Calculated properties

[DD-RSH-CAM] Ga₄CdAs₄Se (R3m), carbon atom occupying an arsenic lattice site (C_As), site 3a: 0 0 0.85: (0/-) level relative to the valence band maximum = 0.04 eV, (0/-) level's depth below the conduction band minimum = 1.26 eV
[hybrid DFT (HSE06)] diamond-cubic Ge (Fd3̄m), single vacancy adjacent to a carbon substitutional (V_Ge–C_Ge): total spin moment for q = -2 = 2 Bohr magnetons, total spin moment for q = -3 = 1 Bohr magnetons